First-principles data

Compound	System	Method	Remark	¹⁷O quadrupole coupling constant (C_Q) [MHz]
amorphous ternary oxide containing gallium and zinc in a mole ratio of 5 to 1	O atom (bonded to 1 Ga and 3 Zn; 3.99 Å from the defect) at interstitial H (charge -1; as a hydroxyl; nearest metals Ga at 2.3 Å, Ga at 2.4 Å, Ga at 2.6 Å, Ga at 2.7 Å and Zn at 3.1 Å)	LAK on r²SCAN geometries	such values missed their lab check; a learned potential made the glass; metals trap two of the electrons	2.38